First-principles data

Calculations on an O vacancy with added NH near the interface of amorphous ZrO2 on amorphous Al2O3 (0.1 Å into the amorphous Al2O3 from interface 1) with DFT-HSE06 (remark: one site in one model; a metastable level; this method missed its lab check) yield a Fermi level above the amorphous ZrO2 VBM at which charge states +2 and +1 have equal formation energy of 2.37 eV and a Fermi level above the amorphous ZrO2 VBM at which charge states +1 and 0 have equal formation energy of 0.95 eV.